Calculated properties

Compound  Functional  Valence-band offset (film minus the substrate) [eV]  Conduction-band offset (film minus the substrate) [eV]
Fm-3m KBr(100) on I-42d AgGaTe2(101)  r²SCAN+rVV10 with HSE06 band edges  -1.98  2.48
film of BaF2(110) on CuGaS2(110)  r²SCAN+rVV10 with HSE06 band edges  -4.03  2.62
film of hexagonal CdS(10-10) on Ba2HfS4(001), lattice match 2  r²SCAN+rVV10 with HSE06 band edges  -0.610  -0.0416
film of BaO(100) on cubic PbTiO3(100)  r²SCAN+rVV10 with HSE06 band edges  -0.407  0.113
film of CdBr2(0001) [4H polytype] on InN(10-10)  r²SCAN+rVV10 with HSE06 band edges  -2.25  0.957
film of BaF2(110) on Ba2ZrO4(001), lattice match 2  r²SCAN+rVV10 with HSE06 band edges  -3.35  0.877
film of Sb2Se3(100) on Bi2S3(100), lattice match 2  r²SCAN+rVV10 with HSE06 band edges  0.572  0.287
film of KBr(100) on Mg2Sn(110)  r²SCAN+rVV10 with HSE06 band edges  -4.74  0.731
film of Si2CN4(100) on Cs2SnCl6(100)  r²SCAN+rVV10 with HSE06 band edges  1.72  3.57
film of La2Zr2O7(110) on La2TiO5(001)  r²SCAN+rVV10 with HSE06 band edges  -0.262  0.190
film of LaScO3(111) on tetragonal BaTiO3(210), lattice match 3  r²SCAN+rVV10 with HSE06 band edges  -0.0655  2.49
film of CaMoO4(001) on t-ZrO2(001)  r²SCAN+rVV10 with HSE06 band edges  -0.331  -1.20
Fm-3m CaF2(110) on R3m BaTiO3(11-20)  r²SCAN+rVV10 with HSE06 band edges  -2.76  3.07
film of cubic ZnS(100) on t-HfO2(100)  r²SCAN+rVV10 with HSE06 band edges  2.05  -0.855
I-42d SiO2(110) on P43212 ZnP2(001)  r²SCAN+rVV10 with HSE06 band edges  -3.53  2.18
film of BP(110) on cubic GaN(110)  r²SCAN+rVV10 with HSE06 band edges  2.02  0.965